an isolated pair of neutral Ge and Au atoms, lowest electronic state found, classical scattering by the repulsive part of the potential, by centre-of-mass energy; scalar-relativistic r2SCAN (remark: not checked against measurements); momentum-transfer cross section (at 100 eV): 4.73 Å²; momentum-transfer cross section (at 300 eV): 3.12 Å²; momentum-transfer cross section (at 1000 eV): 1.76 Å²; momentum-transfer cross section (at 3000 eV): 0.978 Å²
the gas-phase dissociation AlBr3(OMe2) → AlBr3 + Me2O; PBE0-D3(BJ)//ωB97X-D3(BJ) (remark: not checked against measurements); bond dissociation energy at 0 K: 1.30 eV
zincite (ZnO), Cu_Zn-Sn_Zn complex, charge +1, atom: Sn with 4 O at 1.95 to 2.04 Å, part of the defect; HSE06 ΔSCF on r2SCAN geometries (remark: such values missed their lab check, which had only other elements); core-level Sn 3d binding-energy shift (relative to Sn on Zn's site at charge +2): -0.75 eV
CH3CH2CH2(a) → CH3CHCH2(a) + H(a) on TiN(100)-N/Ti; optB88-vdW//rev-vdW-DF2 (remark: the same calculation in rev-vdW-DF2 missed its lab check); activation barrier from the adsorbed reactant: 1.08 eV
reactant complex for gas-phase abstraction from In(CH3)3 by OH to give In(CH2)(CH3)2 and H2O, doublet; r2SCAN-D4//ωB97X-D3(BJ) (remark: not checked against measurements); enthalpy at 298 K relative to the separated reactants: -161.4 kJ/mol
low-density a-InGaZnO4 (ρ = 5.53 g/cm³), O atom (bonded to 2 In, 1 Ga and 1 Zn; 3.07 Å from the defect) at interstitial H (charge -1; as a hydroxyl; nearest metals Zn at 2.4 Å, In at 2.5 Å, In at 2.5 Å, In at 2.6 Å and Ga at 2.9 Å); LAK on r2SCAN geometries (remark: such values missed their lab check; a learned potential made the glass; it may ionize in a larger cell; metals trap two of the electrons, and in HSE06 such forms are almost never as stable as charge +1); quadrupole coupling C_Q of ¹⁷O: -3.52 MHz
Ru(0001) with 1 ML of H in fcc sites, S atom (in CHOS; bonded to C, and to 3 Ru of the surface) of reacted COS (turned into CHOS (with H from the slab, on Ru)), coverage 0.99 per nm²; r2SCAN+rVV10 (remark: other products may be lower); bond length S-C: 1.88 Å; shortest bond length S-Ru (to the surface): 2.33 Å; longest bond length S-Ru (to the surface): 2.52 Å; height above the adsorbate-free surface's top heavy atom: 1.9 Å
Ni2TaGa (Fm-3m), r2SCAN structure; HSE06 + Boltzmann transport with a constant mean free path (remark: not checked against measurements; the lattice has imaginary phonons at 295 K in one or more functionals); transverse orbital magnetoresistance Δρ/ρ (averaged over three axes, with field times mean free path at 100 T nm): 0.63 %; transverse orbital magnetoresistance Δρ/ρ (averaged over three axes, with field times mean free path at 1000 T nm): 38 %; longitudinal orbital magnetoresistance Δρ/ρ (averaged over three axes, with field times mean free path at 100 T nm): 0.19 %; longitudinal orbital magnetoresistance Δρ/ρ (averaged over three axes, with field times mean free path at 1000 T nm): 3.3 %